With HSE, we obtain for a Cu substitutional on Ag in La6AgGa (C2/m, monoclinic) (1-in-4 replacement) a substitutional energy of 0.18 eV.

Calculations on a SrFeO2Cl(100) slab (C2/m, monoclinic) (film 9.5 angstroms in thickness) with HSE (remark: not the ground state) yield a surface formation energy of 0.77 J/m².

Calculations on a neutral missing Cl atom in Al2Te2ClBr (Cm, monoclinic) (supercell of 36 atoms) with GAM yield a total spin moment per cell of 0.998 μB and a largest local spin magnetic moment μ_spin of 0.207 μB.

Calculations on a W substitutional on Ti in TiS3 (P21/m, monoclinic) (1-in-8 replacement) with r2SCAN+D3(BJ) yield a length of lattice vector a of 4.964 Å, a b-axis length of 3.363 Å, a unit cell dimension c of 8.850 Å, a mean dopant–neighbour distance over the 8 closest atoms of 2.496 Å and a volume change per atom of -0.497 %.

Calculations on MgScNi4 (F-43m, cubic) with rVV10 yield a density of electronic states g(E) within roughly 0.4 eV on either side of the Fermi level of 0.827 states/eV per atom.

Calculations on Sc4As3Te (P63/mmc) with GGA-PBEsol yield a B_0 of 87 GPa.

With LDA, we obtain for a neutral missing Ti atom in CrTiHfN3 (P3m1, trigonal) (24-atom supercell, elemental reference states) (remark: not the ground state; doubtful: it includes the strain energy of another functional's geometry) an E_form of 3.95 eV.

Calculations on a Ta substitutional on Ti in CaTiF6 (R-3, rhombohedral) (1-in-4 replacement) with DD-PBE0 (remark: doubtful) yield a total spin moment per cell of 1 μB.

With HSE03, we obtain for Sb2SSe2 (R3m, rhombohedral) a CBM effective mass of 0.19 m_e.

Calculations on N substituting for O (site 2 of 2) in LiC2HO2 (P-1) (1 in 16) with r²SCAN yield a substitutional energy of 4.30 eV.

With HSE, we obtain for a S substitutional on O (site 1 of 2) in Mg3WO6 (R-3, rhombohedral) (doped with 8.33% sulfur) a unit cell dimension c of 10.51 Å, a mean dopant–neighbour distance over the 4 closest atoms of 2.426 Å and a volume change per atom of 10.04 %.

With r²SCAN, we obtain for HfTi7N8 (C2/m) a length of lattice vector a of 19.82 Å, a b-axis length of 3.031 Å, a unit cell dimension c of 5.244 Å and an interaxial angle β in the conventional cell of 95.13 degrees.

With HSE12s, we obtain for a Zr substitutional on W in MoPt2-type WPt2 (1-in-9 replacement) a density of electronic states g(E) within roughly 0.4 eV on either side of the Fermi level of 0.391 states/eV per atom.

Calculations on a ScBiS3(100) slab (P21/m, monoclinic) (film 18.3 angstroms in thickness) with HSE yield a calculated band gap of 1.31 eV.

Calculations on IrIn2 (Fm-3m, cubic) with r²SCAN yield a mean atomic volume of 21.4 Å³/atom.

With r2SCAN+D3(BJ), we obtain for a neutral missing Zr atom (13-fold site) in Zr3Te2 (I4/mmm, tetragonal) (supercell size: 25 atoms, chemical potential limit: Zr-rich) an E_form of 2.81 eV.

With mTASK, we obtain for a Na2PtS2(010) slab (Immm, orthorhombic) (film 6.6 angstroms in thickness) an ionisation energy of 4.60 eV.

With N12, we obtain for a Nb substitutional on Al (site 2 of 3) in MoAl5 (P6322, hexagonal) (1-in-40 replacement) (remark: doubtful: it includes the strain energy of another functional's geometry) a substitutional energy of 0.67 eV.

Calculations on ZrNi2Sn (P63/mmc, hexagonal) with PET-OMat-S (machine-learned potential) yield a formation energy of -0.53 eV per atom.

Calculations on a Si substitutional on Te (3-fold site) in rhombohedral Sb2Te3 (R-3m, rhombohedral) (doped with 8.33% silicon) with M08-SO (remark: doubtful) yield a calculated largest energy gap near the Fermi level of 0.417 eV and a calculated occupied-unoccupied gap of 0.000 eV. Experimentally, undoped Sb2Te3 (rhombohedral, R-3m) has a band gap of 0.3 eV.

Calculations on the (110) surface of Fe5Pt2PdNi2 (P4/mmm) (5.6 Å film) with GGA-PBEsol yield a net magnetic moment μ of 1.75 μ_B/atom.

With TM, we obtain for Hf2TiGe2 (C2/m) (remark: doubtful: it includes the strain energy of another functional's geometry) a formation energy of -0.68 eV per atom.

With LDA, we obtain for Ba2CaB2S6 (C2/m, monoclinic) (remark: doubtful: it includes the strain energy of another functional's geometry) a formation energy of -1.49 eV per atom.

With r²SCAN, we obtain for a neutral missing Rh atom (site 2 of 3) in La2Rh4AuAs3 (P-4m2, tetragonal) (supercell of 30 atoms) an average outward relaxation of the first-neighbor shell around the defect of -0.097 Å and a maximum host-atom displacement Δr_max of 0.293 Å.

With rVV10, we obtain for MnSn2O2Cl2 (C2/m) (remark: not the ground state) a harmonic mean of the directional hole effective masses of 1.415 m_e, a modulus of rigidity (Hill average) of 16.81 GPa, a Young's modulus E in the Hill approximation of 43.51 GPa, a largest local spin magnetic moment μ_spin of 4.135 μB and an isotropic Poisson ratio (VRH) of 0.294.

Calculations on a neutral W vacancy (next to 8 W) in TiTa2W5 (I4/mmm) (32-atom cell, from the pure elements) with PET-OMAD-S (machine-learned potential) yield an E_form of 4.76 eV.

With PET-MAD-S 1.6 (machine-learned potential), we obtain for a neutral missing Zr atom in Zr2MoCu (Fm-3m, cubic) (32-atom supercell, elemental reference states) an E_form of 4.82 eV.

Calculations on the (10-10) surface of Cr2Al (P-3m1) (3.5 Å film) with HSE yield a density of electronic states g(E) within roughly 0.2 eV on either side of the Fermi level of 0.576 states/eV per atom.

Calculations on a CaRh2Ge2(100) slab (I4/mmm, tetragonal) (film 6.2 angstroms in thickness) with r²SCAN yield a density of electronic states g(E) within roughly 0.2 eV on either side of the Fermi level of 0.562 states/eV per atom.

Calculations on a La3Pd2Sn4(010) slab (C2/m, monoclinic) (film 4.7 angstroms in thickness) with vdW-DF-cx yield a work function of 2.85 eV.

With LDA, we obtain for an ultrathin sheet of CoSBr (C2/m, monoclinic) (2 layers thick) an ionisation energy of 5.63 eV.

Calculations on a Ti3Ta(100) slab (Imm2, orthorhombic) (film 4.2 angstroms in thickness) with rev-vdW-DF2 (remark: doubtful: it includes the strain energy of another functional's geometry) yield a surface formation energy of 2.20 J/m².